Computed values

Task: estimate the PBEsol result for orthorhombic Ga2PtLa (Cmmm) (-4.5% biaxial strain in (010), no Poisson relaxation).
Answer: computed E_gap 0.00 eV